Simulation summary

Formula	Symmetry	System	Functional	Result
CuS2Sc	P2/m	-	r²SCAN	electron band mass 0.54 m0
Au14GeSb	Amm2	121Sb Mössbauer effect	r²SCAN	Sb IS vs. InSb -3.08 mm/s; electric quadrupole interaction parameter eQV_zz for antimony 3.15 mm/s; V_zz(Sb) -7.18 ×10²¹ V/m²; asymmetry parameter η of the Sb EFG tensor 0.36